Computed values

Calculations on monoclinic SiGe3O8 (space group P2) with HSE06 (remark: doubtful: it includes the strain energy of another functional's geometry) yield an energy of mixing from GeO2 and SiO2 in the Pbcn structure of 12.40 meV/atom.